{"compound": "Co2IrPdSi4", "space_group": "Pm", "system": "2/2 superlattice", "method": "PBE", "avg. distance from Ir to its 12 NNs [angstrom]": 2.727, "avg. distance from Pd to its 12 NNs [angstrom]": 2.739}
{"compound": "InCuAg2", "space_group": "Pmm2", "method": "MACE-MPA-0 (machine-learned potential)", "K_0 [GPa]": 78}
{"compound": "PbSnSeS", "space_group": "P4/mmm", "method": "SCAN", "remark": "doubtful: it includes the strain energy of another functional's geometry", "E_f [eV per atom]": -0.49}
{"compound": "ScSbSe2Te", "system": "two-dimensional structure", "method": "HSE06", "remark": "doubtful", "ionisation energy [eV]": 4.94}
{"compound": "alpha-Ti", "space_group": "P63/mmc", "method": "TPSS", "remark": "doubtful: the average over energy may be far from the value at the Fermi level itself, and can even change the other way", "DOS within ~0.4 eV of E_F [states/eV per atom]": 1.164}
{"compound": "Ga3P2As", "space_group": "Cm", "method": "PBE0@PBE", "calculated energy gap [eV]": 2.43}
{"compound": "SnZrSe4", "space_group": "P2/m", "method": "PBE+D3(BJ)", "density [g cm⁻³]": 5.780, "mean distance to the closest neighbouring atom [angstrom]": 2.698, "cell parameter a [angstrom]": 5.972, "b lattice parameter [angstrom]": 3.773, "lattice parameter c [angstrom]": 6.708, "lattice parameter β (conventional cell) [°]": 92.19}
{"compound": "Ni2CoFeMn", "space_group": "Pc", "system": "2/2 superlattice", "method": "r2SCAN", "magnetic moment [μ_B/atom]": 1.92}
{"compound": "LuSbPNF2", "space_group": "Pmm2", "system": "1/1 superlattice", "method": "PBEsol", "remark": "doubtful", "DOS within ~0.4 eV of E_F [states/eV per atom]": 0.224}
{"compound": "BiAlTi2", "space_group": "Pmma", "method": "PET-OMat-S (machine-learned potential)", "E_f [eV per atom]": -0.07}
{"compound": "PtClBr", "system": "two-dimensional structure", "method": "LDA", "DOS within ~0.2 eV of E_F [states/eV per atom]": 2.026}
{"compound": "C11b tungsten disilicide", "method": "LDA", "E_f [eV per atom]": -0.44, "measured": "formation enthalpy = -92.9 kJ/mol (tetragonal)"}